DFT results

* SnZr$_{2}$HfO$_{8}$ [I$\bar{4}$]: r²SCAN (remark: doubtful: it includes the strain energy of another functional's geometry) formation energy referenced to the I41/a phases of HfZrO$_{4}$ and ZrSnO$_{4}$ -1.001 meV per atom